Simulation summary

| crystal | method | remark | refractive index at a wavelength of 633 nm |
|---|---|---|---|
| amorphous In$_{0.46}$Ga$_{0.28}$Zn$_{0.2}$Zr$_{0.06}$O$_{1.43}$ | r²SCAN with HSE06's shift | a learned potential made the glass | 2.054 |
| amorphous Sn$_{0.8}$Ge$_{0.14}$Zn$_{0.06}$O$_x$ | r²SCAN with HSE06's shift | a learned potential made the glass | 2.027 |
| amorphous In41Sn36Ga23 oxide | r²SCAN with HSE06's shift | a learned potential made the glass | 2.066 |
| amorphous Si75La25 oxynitride with 67% N | r²SCAN with HSE06's shift | a learned potential made the glass | 2.046 |
| amorphous Si66La24Al10 oxide | r²SCAN with HSE06's shift | a learned potential made the glass | 1.630 |
| amorphous In50Mg30Zn20 oxide | r²SCAN with HSE06's shift | a learned potential made the glass | 2.025 |
| amorphous indium gallium zinc oxide (Ga/(In+Ga+Zn) = 0.28, Zn/(In+Ga+Zn) = 0.28) | r²SCAN with HSE06's shift | a learned potential made the glass | 2.056 |
| amorphous Sn$_{0.56}$Ge$_{0.29}$In$_{0.15}$O$_{1.93}$ | r²SCAN with HSE06's shift | a learned potential made the glass | 1.993 |
| amorphous Zn$_{0.57}$Al$_{0.32}$Sn$_{0.11}$O$_{1.27}$ | r²SCAN with HSE06's shift | a learned potential made the glass | 1.874 |
| amorphous In70Zn13Ge11Al6 oxide | r²SCAN with HSE06's shift | a learned potential made the glass | 2.061 |
| amorphous gallium indium zinc oxide (In/(Ga+In+Zn) = 0.32, Zn/(Ga+In+Zn) = 0.27) | r²SCAN with HSE06's shift | a learned potential made the glass | 1.987 |
| amorphous silicon lanthanum boron oxynitride (Si$_{0.56}$La$_{0.32}$B$_{0.12}$O$_{0.872}$N$_{0.606}$) | r²SCAN with HSE06's shift | a learned potential made the glass | 1.933 |
| amorphous SiCNH (atomic ratio Si:C:N:H = 43:21:27:9, ρ = 2.429 g/cm³) | r²SCAN with HSE06's shift | a learned potential made the glass; this method failed a lab check: refractive index | 2.300 |
| amorphous In$_{0.35}$Sn$_{0.35}$Mg$_{0.3}$O$_{1.53}$ | r²SCAN with HSE06's shift | a learned potential made the glass | 1.996 |
| amorphous zinc gallium indium oxide (Ga/(Zn+Ga+In) = 0.2, In/(Zn+Ga+In) = 0.12) | r²SCAN with HSE06's shift | a learned potential made the glass | 2.026 |
| amorphous Si$_{0.47}$Al$_{0.25}$Zn$_{0.16}$La$_{0.12}$O$_{1.66}$ | r²SCAN with HSE06's shift | a learned potential made the glass | 1.649 |